Crystal, Space group, System, Method, Remark, Result, experimental value
Si (elemental silicon), -, -, DFT-PBE, -, isotropic aggregate VP 8.698 km s⁻¹; shear sound speed (polycrystalline) 5.243 km s⁻¹; elastic Debye temperature θD 631.3 K, "longitudinal speed of sound 8.4 km/s (298 K), transverse speed of sound 5.34 km/s, Debye temperature 645 K (diamond, 300 K)"
HfTi₃N₄, P4/mmm, "(1 1 0) surface, thickness t = 6.5 Å", DFT-PBE, -, average DOS within approximately ±0.2 eV of the Fermi level 0.386 states/eV per atom, -
Ta₃CN₂, Amm2, "(0 1 0) surface, thickness t = 13.7 Å", rev-vdW-DF2, -, work function 4.7 eV, -
LiCoAs, P4/nmm, -, DFT-PBEsol, doubtful: it includes the strain energy of another functional's geometry, formation energy per atom -0.5 eV atom⁻¹, -